Simulation summary

alpha-MoB2 (space group P6/mmm, No. 191), (11-20) biaxial strain, ε = +1.5%
functional: PBEsol+DMFT
calculated E_gap: 0.00 eV
observed: unstrained MoB2 (hexagonal, P6/mmm): band gap = 0 eV (metallic, no gap)

Cd3STe2 (space group Imm2, No. 44), -3% (001) biaxial strain, out-of-plane dimension fixed
functional: SOGGA
calculated E_gap: 0.62 eV

Pt2La3Ge2 (space group Immm, No. 71), with the lattice vectors of La3Ni2Ge2
functional: HSE03+SOC
calculated E_gap: 0.00 eV

Pd3Ir3Fe (space group Cm, No. 8)
functional: r2SCAN
remark: not the ground state
calculated E_gap: 0.00 eV

CuLi2AsS4 (space group I-42m, No. 121)
functional: MS2
calculated E_gap: 1.18 eV

TlHgCsCl6 (space group P312, No. 149)
functional: HSE12s
calculated E_gap: 3.51 eV

PbSn4ZnSe6 (space group P2/m)
functional: r2SCAN
calculated E_gap: 0.00 eV

CuBSSe (space group Cc)
functional: HSE06
calculated E_gap: 2.39 eV

CsCl-type MnRh
functional: rSCAN
calculated E_gap: 0.00 eV

La2Te2S (space group R-3m, No. 166)
functional: GW (G0W0 from r²SCAN)
calculated E_gap: 2.03 eV

PtCoMnMg (space group P-42m, No. 111), (100) biaxial strain, ε = +2%
functional: PBEsol
calculated E_gap: 0.00 eV

C4HN5 (space group P21/c, No. 14), +1.5% uniaxial deformation along [100]
functional: r²SCAN+D3(BJ)
calculated E_gap: 4.26 eV